LAK with a full core hole on r2SCAN geometries predicts that an O atom (neighbours Zn at 1.96 Å (which has 4 O), In at 2.13 Å (5 O), In at 2.20 Å (6 O), Zn at 2.23 Å (5 O)) in amorphous InZnO_x (In/Zn = 1/5) (defect-free, quenched sample 5, 1 eV broadening, energy scale calibrated to ZnO's measured peak) (remark: such values missed their lab check; a learned potential made the glass) has an O K-edge absorption onset at a cross section of 0.25 Mb of 531.24 eV, a centroid energy of the O K-edge absorption spectrum between 528 and 548 eV of 538.27 eV, an O K-edge XAS peak position (1st of 3 peaks) of 532.4 eV, an E_peak (O K-edge XAS, 2nd of 3 peaks) of 540.5 eV and an energy position of peak 3 of 3 in the O K-edge absorption spectrum of 547.4 eV.